First-principles data

| formula | system | theory | remark | electronic reaction energy [eV] | reaction free energy with each gas at 1 bar (200 °C) [eV] | reaction free energy with each gas at 1 bar (300 °C) [eV] | reaction free energy with each gas at 1 bar (400 °C) [eV] |
|---|---|---|---|---|---|---|---|
| reaction Ir(MeCp)(chd)(g) + 12 NH3(g) → Ir(s) + 12 HCN(g) + 39/2 H2(g) | chd: 1,3-cyclohexadiene | r2SCAN+rVV10//rev-vdW-DF2 | this method missed its lab check, putting depositions too far uphill | 27.83 | 11.37 | 8.87 | 6.33 |
| reaction RhH(PF3)4(g) + Al(N(CH3)2)3(g) → RhAl(s) + 4 PF3(g) + 3 CH3NCH2(g) + 2 H2(g) | - | optB88-vdW//rev-vdW-DF2 | this method missed its lab check, putting depositions too far uphill | 4.21 | -1.62 | -2.67 | -3.71 |
| reaction Mo(acac)3(g) + 9 H2O(g) → Mo(s) + 15 CO(g) + 39/2 H2(g) | acac: acetylacetonate | r2SCAN+rVV10//rev-vdW-DF2 | this method missed its lab check, putting depositions too far uphill | 28.91 | 8.40 | 5.07 | 1.73 |
| the reaction Ru(EtCp)2(g) + 5 H2(g) → Ru(s) + 7 C2H4(g) | - | RPBE//rev-vdW-DF2 | this method missed its lab check, putting depositions too far uphill | 0.99 | -0.33 | -0.71 | -1.06 |